DFT results

r2SCAN run on Pd3Pt2In3 (Cmmm) finished: root-mean-square Fermi velocity = 6.24 10⁵ m/s, plasma frequency along a = 4.33 eV, plasma frequency along b = 5.01 eV, plasma frequency along c = 4.24 eV
r2SCAN run on AgHg3 (P-6m2) finished: root-mean-square Fermi velocity = 11.70 10⁵ m/s, plasma frequency along a = 6.13 eV, plasma frequency along b = 6.13 eV, plasma frequency along c = 7.06 eV
r2SCAN run on TiW3 (Immm) finished: root-mean-square Fermi velocity = 5.13 10⁵ m/s
r2SCAN run on Cu3Al4Si4 (Ibam) finished: root-mean-square Fermi velocity = 6.76 10⁵ m/s, plasma frequency along a = 4.03 eV, plasma frequency along b = 2.88 eV, plasma frequency along c = 5.88 eV
r2SCAN run on CsBa3Ca4 (P4/mmm) finished: root-mean-square Fermi velocity = 2.80 10⁵ m/s, plasma frequency along a = 1.78 eV, plasma frequency along b = 1.78 eV, plasma frequency along c = 1.20 eV
r2SCAN run on ordered AuIn0.5Ga1.5 (P-4m2) finished: root-mean-square Fermi velocity = 11.84 10⁵ m/s, plasma frequency along a = 7.32 eV, plasma frequency along b = 7.32 eV, plasma frequency along c = 7.26 eV
r2SCAN run on Sr3Ir (Cmcm) finished: root-mean-square Fermi velocity = 3.86 10⁵ m/s, plasma frequency along a = 3.07 eV, plasma frequency along b = 2.58 eV, plasma frequency along c = 2.17 eV
r2SCAN run on SnSb4As3 (R3m) finished: root-mean-square Fermi velocity = 6.64 10⁵ m/s